First-principles data

NbO(AsO4) (P4/n) by r2SCAN with HSE06 band edges (remark: only lower bounds) → n type limit below conduction band 0.38 eV
Mn2ScO6 (P-31m, no. 162) by r2SCAN+U → shear modulus 58.2 GPa, Young's modulus 158 GPa, universal anisotropy index 0.13
Li2Au (Pnma, no. 62), 197Au Mössbauer parameters by DFT (r2SCAN) → quadrupole splitting (Au) 1.25 mm/s, field gradient Vzz (Au) 10.2 ×10²¹ V/m², field gradient's asymmetry (Au) 0.99
RbVO2(IO3)2 (P-1) by DFT (r2SCAN) → rms displacement at 298 K (Rb, a) 0.151 Å, rms displacement at 298 K (Rb, b) 0.155 Å, rms displacement at 298 K (Rb, c) 0.155 Å, rms displacement at 298 K (V, a) 0.090 Å, rms displacement at 298 K (V, b) 0.115 Å, rms displacement at 298 K (V, c) 0.126 Å
delafossite YCuO2 (R-3m, no. 166), copper-on-yttrium antisite defect, at the chemical potential limit most favorable to the defect by r2SCAN with HSE06 band edges → formation energy with Fermi level at valence band top (charge -1) 2.80 eV
Pd(AsF6)2 (P-1) by r2SCAN+rVV10 → rms displacement along one axis at 0 K (Pd) 0.039 Å, rms displacement along one axis at 0 K (As) 0.039 Å, rms displacement along one axis at 0 K (F) 0.065 Å
cubic boron arsenide (F-43m, no. 216), carbon-beryllium pair (C_{As}–Be_{B}) by DFT (r2SCAN) → binding energy (positive if they attract) (Be_B(-1) + C_As(-1) → Be_B–C_As(-2)) -0.10 eV
Ba2Sc2Sb2S (I4/mmm) by r2SCAN+rVV10 → elastic constant (C33) 83.5 GPa
Sb2Te2S (R-3m) by HSE06 with spin–orbit coupling → undoped Seebeck coefficient with scattering by density of states (300 K) -93 μV/K
cubic PbS (110)/cubic Gd3Ga5O12 (110) heterostructure by r2SCAN+rVV10 with HSE06 band edges (remark: 4f levels left out; this method missed its lab check) → conduction offset (film less substrate) -1.77 eV
GaN/In0.25Al0.625Ga0.125N interface on GaN(0001) by HSE06 with spin–orbit coupling (remark: the electron barrier from the first layer into the second missed its lab check) → electron barrier from the first layer into the second -0.067 eV
BaZnGe (P63/mmc, no. 194), mobile electrons by HSE06 with spin–orbit coupling → Seebeck coefficient at 300 K (doping 1e+20 per cm³) -4 μV/K